Crystal & Space group & Case & Theory & Result \\
\hline
wurtzite CdSe & P63mc & (10-10) surface, 18.7 Å film & GGA-PBEsol & average nearest-neighbour interatomic distance 2.601 Å; film thickness (nucleus to nucleus) 16.61 Å; shortest nearest-neighbor distance 2.516 Å \\
Al$_5$P$_2$As$_3$(100) & I$\bar{4}$m2, tetragonal & slab thickness = 5.9 Å & r²SCAN & average nearest-neighbour interatomic distance 2.388 Å; film thickness (nucleus to nucleus) 4.440 Å; shortest nearest-neighbor distance 2.331 Å \\
TiAl$_2$(100) & Cmmm, orthorhombic & slab thickness = 9.8 Å & GGA-PBEsol & average nearest-neighbour interatomic distance 2.726 Å; film thickness (nucleus to nucleus) 8.010 Å; shortest nearest-neighbor distance 2.703 Å \\
zinc-blende NbN & F-43m & (110) surface, 11.8 Å film & GGA-PBE & average nearest-neighbour interatomic distance 2.022 Å; film thickness (nucleus to nucleus) 10.37 Å; shortest nearest-neighbor distance 1.948 Å \\
InGaSe$_2$ & R3m, rhombohedral & isolated sheet, 2-layer stack & PBE+D3(BJ) & average nearest-neighbour interatomic distance 2.571 Å; thickness t measured between outermost atomic centres 13.27 Å; mean interlayer distance 8.150 Å \\
orthorhombic tridymite (SiO$_2$) & C222$_1$, orthorhombic & (110) face, slab thickness = 13.2 Å & GGA-PBE & average nearest-neighbour interatomic distance 1.593 Å; film thickness (nucleus to nucleus) 12.11 Å; shortest nearest-neighbor distance 1.539 Å \\
CsCl-type LiAg(110) & - & slab thickness = 11.2 Å & GGA-PBE & average nearest-neighbour interatomic distance 2.709 Å; film thickness (nucleus to nucleus) 9.265 Å; shortest nearest-neighbor distance 2.645 Å \\
FeCo & - & (110) film, about 10 Å thick, with Mn for the outermost Co & GGA-PBEsol & average nearest-neighbour interatomic distance 2.410 Å; thickness t measured between outermost atomic centres 8.078 Å; minimum distance d$_{min}$ from a substitution site to any atom in the rest of the slab 2.439 Å \\